Calculated properties

[B3LYP-D4/C-PCM with no outer waters] [Zr(HPO4)(OH)(H2O)4]⁺ in aqueous solution, pentagonal bipyramidal, singlet, ligand bound by 2 phosphoryl O, protonated at phosphoryl O; ligand, in any protonation state: phosphate: bond length from Zr to the ligand's phosphoryl O = 2.153 Å, bond length from Zr to hydroxide = 1.919 Å, shortest bond length from Zr to water = 2.252 Å, longest bond length from Zr to water = 2.301 Å
[RPBE//rev-vdW-DF2] reaction Hf(N(CH3)2)3Cp(g) + SiH3CH3(g) → HfSi(s) + 9/2 C2H4(g) + 3 HCN(g) + 4 H2(g) (remark: this method missed its lab check, putting depositions too far uphill): electronic reaction energy = 7.23 eV, reaction free energy with each gas at 1 bar (200 °C) = -0.32 eV, reaction free energy with each gas at 1 bar (300 °C) = -1.67 eV, reaction free energy with each gas at 1 bar (400 °C) = -3.01 eV
[r²SCAN] Ru replacing Al at the coincidence heterointerface of NiAl(110) and the Si-terminated (111) face of 3C-SiC, substitutional solute on the Al sublattice at 3.1 Å from the interfacial plane, 1.16 nm² per solute, 10:14 supercell matching, rotation 10.9°, in-plane strain in SiC of 1.4% and -0.6% (remark: not checked against measurements; an idealized interface, with no sites tried inside the SiC): segregation energy from a substitutional site in bulk NiAl (negative if bound) = -0.76 eV
[r2SCAN+rVV10 on rescaled r2SCAN geometries] zirconium diboride (space group P6/mmm), F trapped at a vacancy of B, F neighboring 3 Zr and 4 B, vacancy creation included, reference states: F2(g) for added F, elemental boron for removed B (remark: not checked against measurements): solution energy (without zero-point energy) = 2.48 eV, solution energy (with zero-point energy from r2SCAN) = 2.53 eV
[r²SCAN] diffusion of the O interstitial or interstitialcy along the Σ7 (21-30) twin boundary in WC-type TaN (remark: not checked against measurements): migration barrier (along [0001]) = 1.60 eV, migration barrier (along [4-510]) = 4.52 eV, migration barrier in the easiest direction minus the bulk's = -2.65 eV, migration barrier in the easiest direction minus the bulk's, plus the segregation energy = -6.65 eV
[r²SCAN] V_O–N complex near the a-HfO2/a-In3GaZn2O8 interface, distance from interface 2 into the amorphous HfO2: 0.0 Å (remark: one site in one model; one charge is only metastable; the glass itself may hold the carrier; a nearby site is lower; a lower state of another sort isn't counted; includes a wider rearrangement of the stack; the same calculation in HSE06 missed its lab check): transition level above valence band of amorphous In3GaZn2O8 (+5/+4) = -0.14 eV
[RPBE//r2SCAN+rVV10] ZnF2(110) surface, ligand transfer F* + SiCl3(CH3) → Cl* + SiFCl2(CH3), which hands Cl to a top Zn atom (originally bonded to 5 F), surface area of 1.65 nm² per cell (remark: r2SCAN+rVV10 missed its lab check on barriers; a more strongly bound state lies off this path): overall barrier (largest rise from any state to a later one, desorption included) = 1.00 eV
[harmonic transition-state theory on RPBE//rev-vdW-DF2] AlH(N(CH3)3)* → AlH* + N(CH3)3* on the Al-terminated NiAl(100) surface (remark: only an estimate, as no saddle converged): log10 of the forward rate constant in s⁻¹ (200 °C) = 5.2, log10 of the forward rate constant in s⁻¹ (300 °C) = 6.6, log10 of the forward rate constant in s⁻¹ (400 °C) = 7.6, log10 of the backward rate constant in s⁻¹ (300 °C, per site at unit coverages) = 6.8
[r2SCAN on HSE06 geometries] monoclinic ZrO2 (space group P21/c), C on O's site next to Mg on Zr's site, charge +1, spin 1/2, on the O site with 3 Zr at a mean 2.09 Å, about C1 symmetry, nucleus: O with 4 Zr at 2.14 to 2.33 Å, 2.62 Å from the atom with the most spin (remark: this charge is never the stable one; in a test radical the isotropic part was over 25% off the all-electron value): isotropic ¹⁷O hyperfine coupling a = -10.5 MHz, axial ¹⁷O hyperfine coupling b (A∥ = a + 2b) = -2.11 MHz
[RPBE on r2SCAN geometries] AuAl2 (space group Fm-3m), Ga migration by the vacancy mechanism, on Al's site, paired with a vacancy of Al, rich limits set by the pure elements or spontaneous vacancies, ignoring other compounds (remark: the same calculation in r2SCAN missed its lab check; diffusion in real samples may be far faster): activation energy of diffusion with equilibrium vacancies (Au-rich) = 1.64 eV, activation energy of diffusion with equilibrium vacancies (Al-rich) = 2.27 eV
[LAK on r2SCAN geometries] amorphous InGaZnO4 of low density (5.24 g/cm³), metal atom (of those within 4 Å) whose 1s level changes most at interstitial H (charge +1) (remark: such values missed their lab check, which had only other elements; a learned potential made the glass; most sites include a lasting rearrangement of the glass): size of the quadrupole coupling C_Q of ¹¹⁵In (mean over 7 sites where that is In) = 243 MHz, size of the quadrupole coupling C_Q of ¹¹⁵In (lowest of 7 sites where that is In) = 146 MHz, size of the quadrupole coupling C_Q of ¹¹⁵In (highest of 7 sites where that is In) = 351 MHz, scatter (1σ) of the size of the quadrupole coupling C_Q of ¹¹⁵In (over 7 sites where that is In) = 60 MHz
[HSE06] monoclinic HfO2 (space group P21/c), Nb on Hf's site next to interstitial O, in its lowest form at each charge (remark: the supercell may bias an open shell's anisotropy; not checked against measurements): change in formation energy at a hydrostatic volume change of -1.5% (charge -2, Fermi level at the valence band top) = 42 meV, change in formation energy at a hydrostatic volume change of +1.5% (charge -2, Fermi level at the valence band top) = 3 meV, change in formation energy at -2% biaxial strain in the (001) plane (charge -2, Fermi level at the valence band top) = 19 meV, change in formation energy at +2% biaxial strain in the (001) plane (charge -2, Fermi level at the valence band top) = 76 meV, change in formation energy at -1% strain under uniaxial stress along [100] (charge -2, Fermi level at the valence band top) = -3 meV, change in formation energy at +1% strain under uniaxial stress along [100] (charge -2, Fermi level at the valence band top) = 15 meV